Calculated properties

ZrSnSe4, Sb substituting for Sn in a sheet, 1 in 6
functional: DFT-PBEsol
work function: 5.88 eV

HfZr2TaS8, 2D sheet
functional: DFT-PBEsol
work function: 5.33 eV

GeSSe (space group #156), 2D sheet, 4 layers
functional: revPBE+D3(BJ)
remark: doubtful
work function: 6.09 eV

TiTaGe2Si2 (space group F222), (110) surface, 4.2 Å film
functional: DFT-PBEsol
work function: 4.52 eV